Simulation summary

Q: What does CCSD(T)//ωB97X-D3(BJ) give for the reaction ScH(g) → Sc(g) + H(g) (remark: not checked against measurements; a ground state's spin is unsure)?
A: The bond dissociation energy at 0 K is 2.26 eV.

Task: estimate the CCSD(T)//ωB97X-D3(BJ) result for the gas-phase dissociation AlHMe2 → AlHMe + CH3 (remark: not checked against measurements).
Answer: bond dissociation energy at 0 K 3.52 eV